DFT results

[GGA-PBE] AlCoIrTi (P4mm, tetragonal) (remark: doubtful): mean Fermi velocity ⟨vF⟩ = 2.349 10⁵ m/s
[GGA-PBE] In2Cd (Fm-3m, cubic) (remark: doubtful): mean Fermi velocity ⟨vF⟩ = 12.63 10⁵ m/s
[r2SCAN+rVV10] AgBiSe2 (P4/mmm) (remark: doubtful): mean Fermi velocity ⟨vF⟩ = 3.793 10⁵ m/s
[vdW-DF] ScCuSbCl (R3m, rhombohedral): mean Fermi velocity ⟨vF⟩ = 5.384 10⁵ m/s
[DFT-LDA] Ni2MoW (Pmm2, orthorhombic), biaxial ε∥ = -0.8%, (100) plane (remark: doubtful): mean Fermi velocity ⟨vF⟩ = 3.323 10⁵ m/s
[r2SCAN+D3(BJ)] Tl2SbBi (P4/mmm, tetragonal) (remark: doubtful): mean Fermi velocity ⟨vF⟩ = 7.046 10⁵ m/s
[r2SCAN meta-GGA] RuMoV2 (Fm-3m, cubic), under 1.5 GPa pressure (remark: doubtful): mean Fermi velocity ⟨vF⟩ = 3.079 10⁵ m/s
[GGA-PBEsol] cuprous selenide (Cu2Se) (F-43m, cubic): mean Fermi velocity ⟨vF⟩ = 3.231 10⁵ m/s
[GGA-PBEsol] zinc-blende tungsten mononitride (remark: doubtful): mean Fermi velocity ⟨vF⟩ = 4.728 10⁵ m/s
[LDA+SOC] AlGa (R-3m, rhombohedral), biaxial ε∥ = -3%, (0001) plane (remark: doubtful): mean Fermi velocity ⟨vF⟩ = 14.14 10⁵ m/s
[rev-vdW-DF2] AuTlAsCl (P3m1), at 3 GPa (remark: doubtful): mean Fermi velocity ⟨vF⟩ = 3.004 10⁵ m/s
[r2SCAN meta-GGA] Pd2SbHg (Fm-3m, cubic) (remark: doubtful): mean Fermi velocity ⟨vF⟩ = 7.725 10⁵ m/s
[GGA-PBEsol] hafnium mononitride (HfN) (P63/mmc, hexagonal) (remark: doubtful): mean Fermi velocity ⟨vF⟩ = 5.122 10⁵ m/s
[r2SCAN meta-GGA] L12 SnMg3 (remark: doubtful): mean Fermi velocity ⟨vF⟩ = 9.831 10⁵ m/s
[r2SCAN meta-GGA] Pd3Ti (Pm-3m, cubic), at the lattice parameters of TiRh3: mean Fermi velocity ⟨vF⟩ = 2.852 10⁵ m/s
[r2SCAN meta-GGA] Bi2PbHg (P3m1, trigonal) (remark: doubtful): mean Fermi velocity ⟨vF⟩ = 4.046 10⁵ m/s